First-principles data

According to r2SCAN+rVV10 on r2SCAN geometries, an Al atom dissolved interstitially in amorphous La₂O₃ (+3 charge state, Fermi level at the middle of the gap, averaged over supercells using the most stable site in each) (remark: not checked against measurements; a learned potential made the glass; the glass settled further in some cells) has an E_sol (ref. bulk Al) of -5.54 eV and an incorporation energy relative to an isolated Al atom of -9.28 eV.

According to ωB97M-V//ωB97X-D3(BJ), gaseous SF4Br⁺ (in loosely held pieces, cation of: bromotetrafluorosulfur) has a ground-state 2S + 1 value of 1.